Computed values

[DFT (r2SCAN)] amorphous In-Ga oxide (In:Ga = 1:1), In atom (bonded to 6 O; to 7 O without the defect; 2.05 Å from the defect) at an O vacancy (charge +2; the missing O was bonded to 3 In and 1 Ga; nearest metals In at 2.0 Å, In at 2.1 Å, Ga at 2.3 Å, In at 2.5 Å and Ga at 3.3 Å) (remark: such values missed their lab check, which had only other elements; a learned potential made the glass): C_Q(¹¹⁵In) = 147 MHz, ηQ = 0.34
[RPBE//rev-vdW-DF2] F-precovered (14.5 atoms/nm²) Si termination of tetragonal WSi₂(112) with one Cl adatom added, surface cell area 1.24 nm² (remark: the same calculation in rev-vdW-DF2 missed its lab check on clean surfaces; the surface itself rearranges; the layer rearranges into a lower form than its reference; the layer has a lower arrangement that the search missed; may include a further rebuilding of the surface): Ead (negative = bound) = -2.06 eV
[r2SCAN+rVV10] (001)-oriented polar orthorhombic ZrO₂ (space group Pca2_1) between short-circuited (110)-oriented molybdenum electrodes, 8 cation planes thick, bcc Mo strained to fit the film, abrupt single-domain model, polarization counted from cubic fluorite, with 1 O removed for each outermost cation at its top interface, polarized toward the top interface, at the interface that the polarization points away from (remark: not checked against measurements): d(outermost film cations–first electrode plane) = 2.75 Å, first-layer buckling of the electrode = 0.29 Å, Q_Bader/A of the electrode's nearer half = 2.87 e/nm², average net Bader charge of the outermost O in the film = -1.25 e, height of the film's outermost O atom relative to its last cation plane = 1.47 Å
[PBEsol (partly with r2SCAN force constants) + T-matrix and Boltzmann transport] beta-silicon nitride, Naᵢ defect, q = +1, w/o free-carrier scattering, directional avg. (remark: the same calculation in r2SCAN missed its lab check on dopants that give free carriers; the defect's scattering is probably a little low; this method makes the pure crystal's conductivity far too high; a defect's relative effect may be much too large; rough, as an atom is too loosely held to be harmonic): defect concentration at which κ_latt(300 K) is 10% below its defect-free value = 2.8e+19 cm⁻³, defect concentration at which κ_latt(300 K) is 50% below its defect-free value = 4e+20 cm⁻³
[DFT (r2SCAN)] amorphous In-Ga-Zn oxide (In:Ga:Zn = 1:4:1), Ga atom (neighbours O at 1.80, 1.83, 1.88 and 1.96 Å; nearest metal Ga at 3.09 Å; 3.34 Å from the defect) at an O vacancy (charge +2; the missing O was bonded to 3 Ga; nearest metals Ga at 2.4 Å, Ga at 2.8 Å, Ga at 2.9 Å, Ga at 3.2 Å and Ga at 3.3 Å) (remark: not checked against measurements; a learned potential made the glass; includes a lasting rearrangement of the glass; without the cell's charged background, about 0.2 eV higher per unit of positive charge; with the core hole its sign may differ): Ga 1s binding energy shift in the initial-state approximation, relative to the Ga mean in the pristine film = 0.26 eV, Ga 1s binding energy shift in the initial-state approximation, relative to the same atom without the defect = 0.38 eV
[HSE06 on r2SCAN geometries] amorphous In-Ga-Zn oxide (In:Ga:Zn = 1:1:2), Zn atom (bonded to 3 O; to 4 O without the defect; 2.26 Å from the defect) at an O vacancy (charge 0; the missing O was bonded to 1 Ga and 3 Zn; nearest metals Ga at 1.4 Å, Zn at 1.7 Å, Zn at 1.7 Å, Zn at 2.3 Å and Zn at 3.3 Å) (remark: such values missed their lab check; a learned potential made the glass): C_Q(⁶⁷Zn) = 44.7 MHz
[DFT (r2SCAN)] rutile GeO₂ (P42/mnm) with Cl/(Cl+O) = 1.04% (7.5×10²⁰ cm⁻³), neutral dopants in a periodic supercell, undoped r2SCAN lattice parameters (remark: not checked against measurements): spin-orbit-induced change in the band-filling energy EF − Ec of the undoped host at equivalent rigid-band electron doping = 0.000 eV
[DD-PBE0 on HSE06 geometries] m-hafnia, Liᵢ–Y_Hf center, spin-1/2 center with charge -1 and roughly C1 symmetry (remark: this charge is never the stable one): net unpaired spin on all hafnium atoms combined = 0.62 electrons, net unpaired spin on all lithium atoms combined = 0.01 electrons, net unpaired spin on all oxygen atoms combined = 0.37 electrons, net unpaired spin on all yttrium atoms combined = 0.00 electrons
[PBEsol on HSE06 geometries] monoclinic gallium(III) oxide, Hᵢ–Zn_Ga center, charge +1, spin 1/2, on the Ga site with 4 O at a mean 1.84 Å, about C1 symmetry, nucleus: Ga with 4 O at 1.81 to 1.86 Å, 3.3 Å from the atom with the most spin: e²qQ/h for ⁶⁹Ga = -24.0 MHz, integrated spin magnetization in the atom's Voronoi volume = -0.001 electrons
[rev-vdW-DF2] HCO adsorbed on Ir(111) precovered with 1.9 hfac per nm², 1.61 nm² cell, hfac: hexafluoroacetylacetonate: q_Bader(ads) = -0.19 e, change in surface work function after adsorption = -0.12 eV, largest harmonic frequency of the adsorbed species = 2950 1/cm
[LC-ωPBE-D3(BJ)/SMD//B3LYP-D4] breaking of the Si-N bond by OH⁻(aq) in SiN_x modeled as the cluster Si(OH)₃-NH₂, with 2 extra explicit water molecules and 1 M etchant, via an associative route (remark: this method missed its lab check; the change with temperature is unreliable; ωB97M-V's Si-N barriers are far below those from measured etch rates): decadic logarithm of the Eyring–Polanyi rate per bond in s⁻¹ at 80 °C with etchant at 1 mol dm⁻³ = 4.6
[DFT (r2SCAN)] non-crystalline In–Ga–Zn oxide with [In]:[Ga]:[Zn] = 1:2:1, Ga atom (with a share of the trapped electrons; neighbours O at 1.94, 2.01 and 2.07 Å; nearest metal Zn at 2.46 Å; 1.85 Å from the defect) at an O vacancy holding one H (charge -1; as H on metal; the missing O was bonded to 1 In, 1 Ga and 1 Zn; nearest metals Zn at 1.7 Å, Ga at 1.9 Å, In at 2.6 Å, Ga at 3.0 Å and Ga at 3.4 Å) (remark: such values missed their lab check; a learned potential made the glass; it may ionize in a larger cell; metals trap two of the electrons, and in HSE06 such forms are almost never as stable as charge +1): C_Q (e²qQ/h) of ⁷¹Ga = -29.4 MHz, ηQ = 0.40
[DFT (PBEsol)] Bi_6 on clean Si(100)-p(2×2) with buckled dimers, most stable configuration found, no reaction with the surface (remark: the same calculation in r2SCAN+rVV10 missed its lab check): island binding energy per atom with respect to well-separated adatoms (> 0 if bound) = 0.65 eV, adatom detachment energy (one atom, final state an isolated adatom) = 1.11 eV, binding energy per atom relative to free atoms (positive = bound) = 3.53 eV, fragmentation energy, N → 4 + 2 atoms, both fragments adsorbed = -0.30 eV, fragmentation energy, N → 3 + 3 atoms, both fragments adsorbed = 0.18 eV
[B3LYP-D4/C-PCM with no outer waters] neutral complex [Zr(C₉H₆NO)(OH)₃(H₂O)] in water, distorted octahedral, singlet, ligand bound by 1 phenolic O and 1 ring N; ligand, in any protonation state: 8-hydroxyquinolinate: harmonic frequency of the highest-energy normal mode = 3852 1/cm
[r2SCAN with a full core hole] non-crystalline In–Ga–Zn oxide with [In]:[Ga]:[Zn] = 3:1:1, O atom (neighbours In at 2.09 Å (which has 6 O), In at 2.12 Å (6 O), In at 2.15 Å (6 O)), melt-quench model no. 5, without defects, 1 eV smearing, energy calibration from the experimental ZnO peak position (remark: such values missed their lab check; a learned potential made the glass): rising-edge energy at 0.25 Mb in the O K-edge absorption spectrum = 531.34 eV, O K-edge XAS centroid (528–548 eV) = 538.24 eV, energy of the 1st of 2 peaks in the oxygen K-edge X-ray absorption spectrum = 533.0 eV, hν at the 2nd of 2 O K-edge absorption maxima = 538.7 eV
[r2SCAN+rVV10] bare TiN(100) surface, reaction MgCp2 → Mg(C5H5)* + C5H5* (dissociative adsorption), 1.16 nm² surface cell (remark: a structure isn't fully relaxed; the saddle covers only a later part of the step; the saddle may be that of another motion): transition-state Bader charge of the reacting Mg atom = 1.40 e
[r2SCAN+rVV10] one H atom on free-standing monolayer 1H-WSe2 with two Se vacancies, one in each face and as close as they can be, at the transition state for passing through: M_tot (spin) = 1 μ_B
[DFT (r2SCAN)] non-crystalline In–Ga–Zn oxide with [In]:[Ga]:[Zn] = 3:2:1, In atom (bonded to 5 O; 3.59 Å from the defect) at interstitial H (charge -1; as a hydroxyl; nearest metals Ga at 2.3 Å, In at 2.3 Å, In at 2.6 Å, In at 2.9 Å and Ga at 2.9 Å) (remark: not checked against measurements; a learned potential made the glass; it may ionize in a larger cell; metals trap two of the electrons, and in HSE06 such forms are almost never as stable as charge +1; without the cell's charged background, about 0.2 eV higher per unit of positive charge; with the core hole its sign may differ): In 1s binding energy shift in the initial-state approximation, relative to the In mean in the pristine film = -0.04 eV, In 1s binding energy shift in the initial-state approximation, relative to the same atom without the defect = 0.13 eV
[r2SCAN+rVV10 on r2SCAN geometries] Cd atom dissolved interstitially in amorphous Si₃N₄, charge +1, Fermi level at the gap centre, ⟨lowest-energy site⟩ averaged over the simulation cells (remark: not checked against measurements; a learned potential made the glass; the guest binds to a flaw of the glass in some cells; charge or spin leaves the guest in some cells): solution energy relative to bulk Cd = 1.67 eV, E_sol (ref. free Cd atom) = 0.34 eV
[hybrid DFT (HSE06)] As vacancy near the HfO₂/In-terminated InAs(001) interface, site 1.9 Å inside InAs from interface 1, where the upper (001) face of InAs, terminated by cations, meets HfO₂, with 4 In nearest neighbours (remark: one site in one model; one charge is only metastable; includes a wider rearrangement of the stack; not converged with the cell's size; this method missed its lab check; includes rebonding): optical (vertical) defect level for charge 0 → -1, referenced to the valence band edge of InAs = 0.94 eV, relaxation energy after the vertical transition from charge 0 to -1 = 0.40 eV, optical (vertical) defect level for charge -1 → 0, referenced to the valence band edge of InAs = 0.21 eV, relaxation energy after the vertical transition from charge -1 to 0 = 0.32 eV, ΔQ (0/-1) = 6.8 amu^½ Å
[rev-vdW-DF2 on r2SCAN+rVV10 geometries] amorphous-phase LaAlO₃, one Ar atom, at one cell's bottleneck, in a ring of 3 Al, 2 La and 5 O atoms, centred 1.95 Å from the nearest atom of the undisturbed glass, closest contact Ar to O 2.56 Å (remark: not checked against measurements; a learned potential made the glass; bonds of the glass change): permeation energy barrier ΔE_perm (top of the easiest pathway through the glass, with the free gas as zero) = 3.05 eV, activation energy for diffusion, from the most stable site to the top of the easiest path through the glass = 2.05 eV
[ωB97X-D3(BJ)] ligand-exchange intermediate for MoI₄(g) + Zn(C₂H₅)₂(g) → Mo(C₂H₅)I₃(g) + Zn(C₂H₅)I(g), triplet, with both the old and the new bonds, off the path: separation of the zinc and iodine atoms between which the reaction forms a bond = 2.82 Å, Zn-I Mayer bond order (bond formed by the reaction) = 0.26
[r2SCAN+rVV10 with HSE06 band edges] BiSbTe₃ [P2/m, No. 10], Ta_Sb defect, alloy with ordered site occupancies (remark: a further charge may be stable; this method missed its lab check): q_max (stable charge states) = 2 e, minimum stable charge q_min = 0.00 e
[binary-encounter-Bethe (BEB) theory on Hartree-Fock orbitals with an ωB97M-V threshold] gaseous TiEtCl, name: chloro(ethyl)titanium (remark: not checked against measurements; its ionization threshold is unsure): 8 eV total electron ionisation (EI) cross-section = 0.0784 Å², 12 eV total electron ionisation (EI) cross-section = 1.01 Å²